{"compound": "monoclinic ZrCo₃Si₂", "space_group": "C2/m, monoclinic", "system": "neutral interstitial H (Hᵢ), 36-site supercell", "method": "TASK", "DOS within ~0.4 eV of EF [states/eV per atom]": 0.577}
{"compound": "MgTiZn2", "space_group": "P4/mmm", "system": "neutral Ti-on-Zn antisite, 32-atom cell", "method": "HSEsol", "DOS within ~0.4 eV of EF [states/eV per atom]": 0.430}
{"compound": "B20 NiSi", "space_group": "P213", "system": "Mg substituting for Si, 1 in 16", "method": "DFT (PBEsol)", "DOS within ~0.4 eV of EF [states/eV per atom]": 0.329}
{"compound": "Ag8Cu", "space_group": "P-3m1", "system": "neutral Cu interstitial, 36-atom cell", "method": "DFT (PBEsol)", "DOS within ~0.4 eV of EF [states/eV per atom]": 0.275}
{"compound": "Ca2Zn4GeSi3", "space_group": "C222", "method": "r2SCAN meta-GGA", "DOS within ~0.4 eV of EF [states/eV per atom]": 0.168}
{"compound": "monoclinic NaTi₅Se₈", "space_group": "C2/m, monoclinic", "method": "GFN1-xTB (tight binding)", "DOS within ~0.4 eV of EF [states/eV per atom]": 2.388}
{"compound": "PrCoGe", "space_group": "P4/nmm", "method": "DFT (PBEsol)", "DOS within ~0.4 eV of EF [states/eV per atom]": 2.581, "spin polarization P close to the Fermi level [%]": 72.89, "largest on-site spin moment [μB]": 1.957}
{"compound": "cubic ZrNbMn₄", "space_group": "F4̄3m, cubic", "method": "rMS-RPBEl", "DOS within ~0.4 eV of EF [states/eV per atom]": 1.011, "spin polarization P close to the Fermi level [%]": 29.08, "largest on-site spin moment [μB]": 1.716}
{"compound": "orthorhombic PtNi₅Al₆", "space_group": "Pmmm, orthorhombic", "system": "neutral Pt antisite on the Al site (Pt_Al) (next to 6 Al, 6 Ni and 2 Pt), 24-site supercell", "method": "DFT-LDA", "DOS within ~0.4 eV of EF [states/eV per atom]": 0.464}
{"compound": "triclinic TiSn₂PtSe₈", "space_group": "P1, triclinic", "system": "neutral Se vacancy (V_Se) (site 3 of 8), 24-site supercell", "method": "rev-vdW-DF2", "DOS within ~0.4 eV of EF [states/eV per atom]": 0.300}
{"compound": "orthorhombic Hf₂ZrRhAu₂Al₃", "space_group": "Amm2, orthorhombic", "system": "neutral interstitial H (Hᵢ), 36-site supercell", "method": "r2SCAN meta-GGA", "DOS within ~0.4 eV of EF [states/eV per atom]": 0.437}
{"compound": "orthorhombic Y₄CuSn₈", "space_group": "Pmm2, orthorhombic", "system": "Hf atom occupying an Y lattice site (Hf_Y) (site 3 of 4), 1 out of 8", "method": "HSE06 hybrid DFT", "DOS within ~0.4 eV of EF [states/eV per atom]": 0.286}